formula & space group & functional & remark & computed band-gap energy [eV] \\
\hline
half-Heusler TbNiSb & - & GW (G₀W₀@r2SCAN) & 4f levels left out & 0.6 \\
FrPoF6 & R-3m & HSE & - & 1.6 \\